compound & symmetry & functional & result \\
\hline
NaCuS & P6$_3$/mmc & DFT-PBEsol & elastic constant C13 18.91 GPa; elastic constant C33 49.03 GPa; elastic constant C44 17.04 GPa; Poisson's ratio (Hill average) 0.274; longitudinal speed of sound in a polycrystal 4.891 km/s; transverse speed of sound in a polycrystal 2.728 km/s \\
NbMo$_2$CN$_2$ & Amm2 & SevenNet-0 (machine-learned potential) & shear modulus (Hill average) 124.1 GPa; Young's modulus (Hill average) 329.3 GPa; Poisson's ratio (Hill average) 0.326; longitudinal speed of sound in a polycrystal 7.558 km/s; transverse speed of sound in a polycrystal 3.837 km/s; elastic Debye temperature 581.7 K \\